Q: What does PBEsol ΔSCF on r2SCAN+rVV10 geometries give for an O atom (in F4HOW; bonded to H and W; donating an H bond to O) of the adsorbed product of the step O-WF5* + H2O → O-WF4(OH)* + HF (earlier: WF6 binds at O-H and loses F as HF) on (101)-oriented α-cristobalite SiO2 with a single-silanol surface concentration of 4.9 × 10¹⁴ cm⁻² (0.61 nm⁻² coverage) (remark: its lab check passed, but had no case like this; the product may have lower forms)?
A: The core-level O 1s binding energy (from the vacuum level of the adsorbate-free surface, calibrated to one measured line) is 538.30 eV and the core-level O 1s binding-energy shift (relative to the substrate's own line) is 0.35 eV.